1. Ba3Sc2O6 (I4/mmm), (101) surface, 8.1 Å film: r2SCAN+rVV10 surface energy 0.95 J/m2
2. InGaAs2 (R3m), (11-20) surface, 10.6 Å film: PBE surface energy 0.44 J/m2